Computed values

According to r2SCAN+rVV10, the reaction Mg-O-H* + SiH3(NiPr2) → Mg-O-SiH3* + HNiPr2 (next cycle's ligand exchange; following O-H* + MgCp2 → O-Mg(C5H5)* + CpH and then O-Mg(C5H5)* + H2O → O-Mg(OH)* + CpH; the grafted Mg is bonded to two O and one OH of the surface) on OH-terminated α-cristobalite SiO2(101) with 4.9 OH nm⁻² as single silanols (slab area 1.63 nm² per cell) (remark: not checked against measurements; includes a rearrangement of the surface; the reference surface relaxed to a lower form; the starting fragment isn't quite the equation's; the surface rearranged as it relaxed) has an adsorption energy before reaction (negative if bound) of -1.10 eV. According to rev-vdW-DF2//r2SCAN+rVV10, the etch step (*Ge)2(*GeH)GeCl + H2O(g) → (*Ge)2GeCl(OH) + *GeH2 (H2O breaking the Ge-Ge dimer bond) on H-terminated Ge(100)-(2×1) (one H per dimer atom) (supercell cross-section 1.28 nm²) (remark: not checked against measurements) has an adsorption energy before reaction (negative if bound) of -0.29 eV and a reaction energy (from the separated reactants to the product) of 0.00 eV. According to HSE06-D3(BJ)//r2SCAN+rVV10, the reaction C2H2(g) → C2H2* (addition to dangling bonds; one C atom bonds to each site) at the two atoms of one dimer (bare Si and bare Si) on otherwise chlorine-terminated Si(001)-2×1 surface (slab area 2.36 nm² per cell) (remark: not checked against measurements) has an adsorption energy before reaction (negative if bound) of -0.84 eV and a reaction energy (from the separated reactants to the product) of -3.37 eV.